CdSb$_{2}$ (No. 96) was studied in HSE06, where its compression modulus equals 37 GPa.